Computed values

Formula  Case  Theory  Remark  Removal energy (at the easiest site found, with any ligands taken from the surface) [eV]
Ge(100)-(2×1):H (one H per dimer atom) with 6.3 O per nm² adsorbed  removal of one surface atom as GeH(g), periodic surface cell, 1.28 nm² in area  RPBE//r²SCAN+rVV10  not checked against measurements; a rebuilt layer, which a real surface needn't reach; an upper bound  4.08
bare Rh(100) following hydrogen adsorption, 27.9 × 10¹⁴ cm⁻² H added  removal of one surface atom as Rh(g), periodic surface cell, 1.15 nm² in area  r²SCAN+rVV10  not checked against measurements; an upper bound; r2SCAN+rVV10's magnetism here may be an artefact  7.80
initially clean GaAs(110) after adsorption of 8.9 F atoms per nm²  removal of one surface atom as GaF3(g), periodic surface cell, 1.35 nm² in area  HSE06//r²SCAN+rVV10  not checked against measurements; a rebuilt layer, which a real surface needn't reach; an upper bound  1.95